First-principles data

Crystal, Space group, Method, Remark, Total energy with respect to the Cm configuration with 100% unlike-atom pairs [meV per atom]
Ag1 Li2 S3 Se1 Ta1, #1, DFT (r2SCAN), doubtful: it includes the strain energy of another functional's geometry, 219.6